DFT (r2SCAN) gives an O vacancy near the o-Hf0.5Zr0.5O2(100)/a-Al2O3 interface (5.9 Å into the orthorhombic Hf0.5Zr0.5O2 layer from interface 1, coordinated by 1 Hf plus 2 Zr) (remark: one site in one model; a metastable level in HSE06; the defect moves or rebonds away from this site; the same calculation in HSE06 missed its lab check) a thermodynamic transition level (+2/+1) with respect to the valence band maximum of orthorhombic Hf0.5Zr0.5O2 of 4.04 eV.